Computed values

At the r²SCAN level, the (112) surface of TbRhIn5 in P4/mmm (ending in 2 In over TbRhIn) shows an outward shift δz of outer In atoms with respect to mid-slab of 0.15 Å.